[r2SCAN+rVV10 shifted to the HSE06 gap] Cs4U(SCN)8 in P4/n: refractive index at 589 nm (across c) = 1.79, refractive index at 589 nm (along c) = 1.82
[r2SCAN shifted to the HSE06 gap] yttrium bismuth oxide YBiO₃ in Pnma, #62: refractive index at 589 nm (along a) = 2.27, refractive index at 589 nm (along b) = 2.30, refractive index at 589 nm (along c) = 2.34
[r2SCAN shifted to the HSE06 gap] sodium yttrium zirconium sulfide Na₃Y₃ZrS₈ in R3̄m, #166: refractive index at 589 nm (across c) = 2.48, refractive index at 589 nm (along c) = 2.27
[r2SCAN+rVV10 shifted to the HSE06 gap] sodium thallium cerium selenide NaTl₃Ce₂Se₆ in C2/m, #12: refractive index at 589 nm (at 5° from a) = 3.78, refractive index at 589 nm (along b) = 3.89, refractive index at 589 nm (nearly perpendicular to the ab plane) = 3.99
[r2SCAN+U+rVV10 shifted to the HSE06 gap] K2CrBr4 in P4/mmm: refractive index at 589 nm (across c) = 1.75, refractive index at 589 nm (along c) = 1.65
[r2SCAN+rVV10 shifted to the HSE06 gap] (H5O2)2(SeO4) in P-421c: refractive index at 589 nm (across c) = 1.54, refractive index at 589 nm (along c) = 1.49
[r2SCAN+rVV10 shifted to the HSE06 gap] C₁₄H₁₂F₂N₆O₂S in P1̄, #2: refractive index at 589 nm (at 41° from b) = 1.61, refractive index at 589 nm (at 47° from a) = 1.86, refractive index at 589 nm (at 41° from c) = 1.92
[r2SCAN+rVV10 shifted to the HSE06 gap] C₁₇H₁₃ClO₆ in P1̄, #2: refractive index at 589 nm (at 46° from b) = 1.65, refractive index at 589 nm (at 34° from c) = 1.79, refractive index at 589 nm (at 35° from a) = 1.84